Calculated properties

We ran DFT (LDA) on calcium fluoride (space group Fm-3m) and found that its lowest optical phonon at the zone centre (negative if imaginary) is 282.1 cm⁻¹.